{"formula": "Si(NH2)(OH)2-N(SiH3)2 + HF reaction in water (Si–N bond breaking, silicon nitride cluster model)", "case": "3 further explicit waters, etchant at 1 mol/L, an alternative to the lowest path found, associative path", "xc": "ωB97M-V/SMD//B3LYP-D4", "remark": "this method missed its lab check; ωB97M-V's Si-N barriers are far below those from measured etch rates", "ΔG‡ at 25 °C (maximum rise in G from the reactants or any prior minimum) [kJ/mol]": 77.8}